{"compound": "LuMoO₄(010) surface", "space_group": "C2/c, monoclinic", "method": "r²SCAN+rVV10", "remark": "with the H2O split", "adsorption energy of CO on a metal or metalloid ion less that of H2O [eV]": 0.70, "adsorption energy of H2O on a metal or metalloid ion [eV]": -1.22}